First-principles data

crystal  symmetry  system  functional  work function [eV]
Zr₂ScSb (201) surface  P4₂/mmc  -  r²SCAN+rVV10  3.76
Y3In  P63/mmc  (30-31) surface  DFT (PBEsol)  3.45
La3CuN3  P4/mmm  (110) surface  r2SCAN meta-GGA  1.82
A15 AuTa₃ (221) surface  -  -  r²SCAN+rVV10  4.13
Pt₆MnSc (112) surface  P4/mmm  -  r2SCAN meta-GGA  4.93
Al₅Pd₂Zr (114) surface  I4/mmm  -  r2SCAN meta-GGA  4.53
Ni₃Si (100) surface  I4̄  spin polarisation off  r2SCAN meta-GGA  4.91
RhZrSi (101) surface  Pnma  -  r2SCAN meta-GGA  3.57
CdNi₃N (111) surface  Pm3̄m  spin polarisation off  DFT-LDA  5.28
A15 PtTi₃ (210) surface  -  -  r2SCAN meta-GGA  3.94
InZr (100) surface  P4/mmm  -  r2SCAN meta-GGA  4.20
NaCaBi2  P4/mmm  (111) surface  r2SCAN meta-GGA  3.49